First-principles data

[PET-OMAD-S (machine-learned potential)] ZrNbNi2 (space group Pm, #6), -3.6% uniaxial strain along [010]: atomic volume = 15.0 A^3/atom
[CHGNet 0.3.0 (machine-learned potential)] TiVO4 (space group R-3m, #166) (remark: without LO-TO splitting): highest optical phonon frequency at Γ = 585 cm^-1
[PBEsol] Mg2NCl (space group R-3m), +3% shear strain between [11-20] and [1-100]: strain energy = 3.362 meV/atom, shear component of the stress tensor = 2.576 GPa
[PET-OMat-S (machine-learned potential)] LiAgIn2S4 (space group I-4): single-crystal elastic constant C44 = 24.36 GPa
[PBE] TiVSi2 (space group Pmm2, #25), -1.2% biaxial strain in the (010) plane: atomic volume = 13.7 A^3/atom
[CHGNet 0.3.0 (machine-learned potential)] HfZr2TiO8 (space group Pmm2, #25): atomic volume = 10.8 A^3/atom
[PBE] YNi4B (space group P6/mmm, #191): magnetic moment = 0.00 μB per atom
[r2SCAN+rVV10] LiPd2Sn (space group Fm-3m, #225): electronic density of states near the Fermi level (within about 0.2 eV) = 0.376 states/eV per atom, Fermi velocity averaged over the Fermi surface = 9.194 10⁵ m/s
[PBE] Cr3Pd3C (space group I-42d): largest atomic spin magnetic moment = 2.510 μ_B
[GFN1-xTB (tight binding)] In2Ga3N5 (space group C2, #5): atomic volume = 14.4 A^3/atom
[MACE-MPA-0 (machine-learned potential)] FeNi2 (space group Cmcm, #63): speed of sound (shear waves, polycrystal) = 3.238 km s⁻¹, Debye temperature from elastic wave velocities = 479.8 K
[PBE] Mo5Ag (space group P2/m, #10), +2% uniaxial strain along [001]: longest Ag bond length in the first coordination shell = 3.421 Å, strain averaged over the two transverse directions = -0.704 %
[HSE06] SnCdSeTe (space group P4mm): calculated band-gap energy = 0.00 eV
[PET-OMat-S (machine-learned potential)] Ag2Ga (space group P-62m): atomic volume = 17.3 A^3/atom
[PBE] BP (space group P-6m2) (remark: doubtful: it includes the strain energy of another functional's geometry): E − EWZ = 1292 meV/atom
[PBE0@PBE] ZnCdSn2O6 (space group R3): calculated minimum direct band gap = 3.684 eV
[SevenNet-l3i5 (machine-learned potential)] Pb2TiMnO6 (space group P4/mmm, #123): G_Hill = 78.41 GPa, Young's modulus (Voigt–Reuss–Hill average) = 201.2 GPa, single-crystal elastic constant C11 = 235.5 GPa, single-crystal elastic constant C12 = 107.7 GPa, single-crystal elastic constant C13 = 104.7 GPa, single-crystal elastic constant C33 = 291.0 GPa
[r2SCAN0] cubic lithium bismuthide: calculated band-gap energy = 1.77 eV; vs experiment: band gap = 0.7 eV (thermal gap)
[r2SCAN] Pb2TeS (space group R-3m), +3% biaxial strain in the (0001) plane, other dimensions held (remark: without LO-TO splitting): highest optical phonon frequency at Γ = 153 cm^-1
[PBE] 10H-ZnS (space group P63mc), +3% biaxial strain in the (10-10) plane, other dimensions held: average electron effective mass = 0.16 m_e; vs experiment: unstrained ZnS (phase not stated): electron mass = 0.28 m_e (at Γ)
[PET-OMat-S (machine-learned potential)] Fe2Co3Pd3 (space group P-4m2, #115): lowest zone-centre optic mode frequency (negative when imaginary) = 103.5 cm^-1
[PET-OMat-S (machine-learned potential)] HfTiN2 (space group P4/mmm), +1.6% uniaxial strain along [110] (remark: without LO-TO splitting): highest optical phonon frequency at Γ = 547 cm^-1
[PBE] SrNaIn2 (space group Fm-3m, #225), -2.4% uniaxial strain along [110], other dimensions held: mean nearest-neighbor separation = 3.348 Å, shortest In nearest-neighbour distance = 3.337 Å, longest In bond length in the first coordination shell = 3.435 Å
[r2SCAN] SnSrZr2O6 (space group Cmmm, #65): atomic volume = 13.9 A^3/atom